Simulation summary

crystal & space group & functional & result \\
\hline
MnPt$_2$Cu & P4/mmm, tetragonal & DFT-r2SCAN & interband ε2 (3 eV) 16; interband ε2 (5 eV) 5.7 \\
Cs$_3$PbBi$_2$ & Ibam, orthorhombic & r²SCAN+rVV10 & formation energy -0.4 eV/atom \\
MgMn$_2$Au$_4$Al & P4/mmm, tetragonal & DFT-r2SCAN & states at Fermi level with spin-orbit coupling 0.29 per eV per atom \\
HfZrPdAg & P4mm, tetragonal & DFT-r2SCAN & electrons outside the atoms per formula unit 0.12 \\
Li$_4$Tm$_3$ScSe$_8$ & R-3m, rhombohedral & r²SCAN shifted to the HSE06 gap & refractive index at long wavelengths 2.50; electronic permittivity 6.24; refractive index at 589 nm 2.68; birefringence at long wavelengths 0.125; birefringence at 589 nm 0.183; onset of direct absorption at 1 per μm 2.89 eV \\
Rb$_2$YbNb$_2$O$_7$ & I4/mmm, tetragonal & DFT-r2SCAN & reflectance (450 nm) 12 %; reflectance (550 nm) 11 %; reflectance (633 nm) 11 %; reflectance (650 nm) 11 % \\
Ga$_2$Sn$_3$ & R-3c, rhombohedral & DFT-r2SCAN & permittivity at 633 nm (ε1) -37; permittivity at 633 nm (ε2) 29 \\
SrCa5 & Pmmn & DFT-r2SCAN & elastic constant (C44) 3.8 GPa; elastic constant (C55) 16.7 GPa; elastic constant (C66) 15.6 GPa \\
Ba$_2$NiRhBi$_4$ & Amm2, orthorhombic & r²SCAN+rVV10 & unscreened plasma energy of free electrons 3.03 eV; least unscreened plasma energy over polarisations 2.27 eV; lowest plasmon 11.43 eV; plasmonic quality −ε1/ε2 at 633 nm 0.09; sunlight absorbed by an opaque piece 47 %; daylight through a 10 nm film 35 % \\
scheelite thorium germanate & - & DFT-r2SCAN & electrons per atom (filled shells, Ge 4p) 0.9; band centre from the valence band top (filled shells, Ge 4p) -3.77 eV; electrons per atom (filled shells, O 2p) 4.9; band centre from the valence band top (filled shells, O 2p) -1.95 eV \\
C$_6$H$_9$NO$_3$ & Pca2$_1$, orthorhombic & r²SCAN+rVV10 shifted to the HSE06 gap & onset of direct absorption at 1 per μm 6.23 eV; theoretical onset above band gap 0.03 eV; onset of direct absorption at 10 per μm 6.46 eV; direct absorption at 589 nm 0.00 per μm; efficiency of an ideal solar cell 0.5 μm thick by direct absorption 0.0 % \\
Y3Cu4Al7 & C2/m & DFT-r2SCAN & plasma frequency 3.45 eV; rms Fermi velocity 4.75 ×10⁵ m/s; resistivity times mean free path 20.7 ×10⁻¹⁶ Ω m²; lowest plasma frequency 3.13 eV; highest plasma frequency 3.98 eV; resistivity times mean free path along best axis 16.2 ×10⁻¹⁶ Ω m² \\
CsCO$_2$N$_4$ & P-1, triclinic & r²SCAN shifted to the HSE06 gap & refractive index at 589 nm (at 34° from c) 1.55; refractive index at 589 nm (nearly perpendicular to the ac plane) 1.91; refractive index at 589 nm (at 32° from a) 2.43 \\
SrZnBiH & P3m1, trigonal & DFT-r2SCAN & mean electron effective mass 0.07 m_e \\
KHg2AlSe4 & I222 & r²SCAN+rVV10 & electron density of states mass 0.25 m_e; effective density of conduction states at 300 K 3.1e+18 per cm³; distance to the next conduction band 2.81 eV; hole mass 1.3 m_e; hole density of states mass 1.2 m_e; effective density of valence states at 300 K 3.4e+19 per cm³ \\
CoPd2S4 & Imma & DFT-r2SCAN & field gradient Vzz (Co) -2.59 ×10²¹ V/m²; field gradient's asymmetry (Co) 0.59; quadrupole coupling size (Co) 26.3 MHz; highest NQR line (Co) 5.43 MHz \\